DFT results

| Crystal | Space group | Case | Theory | Remark | Result |
|---|---|---|---|---|---|
| LaZnPN | No. 160 | - | HSE06 hybrid DFT | - | density of states within about 0.2 eV of the Fermi level 0.605 states/eV per atom; mean Fermi velocity 3.323 10⁵ m/s |
| NbNiGe | No. 129 | - | HSE06 hybrid DFT | - | density of states within about 0.2 eV of the Fermi level 0.620 states/eV per atom |
| Hf5Se | C2/m | on the lattice of Hf5Te | GAM | - | density of states within about 0.2 eV of the Fermi level 1.054 states/eV per atom |
| Mg5Au3 | No. 65 | - | TM | - | density of states within about 0.2 eV of the Fermi level 0.281 states/eV per atom |
| Ti5Mo3 | No. 123 | - | HSE06 hybrid DFT | - | density of states within about 0.2 eV of the Fermi level 1.054 states/eV per atom |
| TaSi4C5 | P3m1 | - | r2SCAN meta-GGA | - | density of states within about 0.2 eV of the Fermi level 0.261 states/eV per atom |
| Sr2Fe2OSe2F2 | No. 139 | under 4 GPa | DFT (PBEsol) | doubtful: two programs disagree under PBEsol | density of states within about 0.2 eV of the Fermi level 0.558 states/eV per atom; spin polarisation near the Fermi level -19.09 % |
| HfAu | No. 123 | - | PBEsol+SOC | - | density of states within about 0.2 eV of the Fermi level 0.984 states/eV per atom; mean Fermi velocity 5.453 10⁵ m/s |